Simulation summary

| Formula | Space group | Theory | Result |
|---|---|---|---|
| Cd₂BeSe₃ (cadmium beryllium selenide) | I-4m2 | PET-OMAD-S (machine-learned potential) | shear modulus (Hill average) 20.87 GPa; Young's modulus (Hill average) 55.88 GPa; elastic constant C11 88.00 GPa; elastic constant C12 30.87 GPa; elastic constant C13 49.98 GPa; elastic constant C33 85.95 GPa |
| HfTaTi₂N₄ (hafnium tantalum titanium nitride) | I-4m2 | PET-MAD-S 1.6 (machine-learned potential) | volume 10.4 Å³ per atom |